First-principles data

amorphous InGaZnO4 generated with a cooling rate of 270 K/ps, O atom (bonded to 1 In and 2 Ga at 1.80 to 2.24 Å), defect-free, quenched sample 2
functional: r2SCAN
remark: such values missed their lab check; a learned potential made the glass
¹⁷O quadrupole coupling constant (C_Q): 5.16 MHz
quadrupolar asymmetry parameter ηQ: 0.69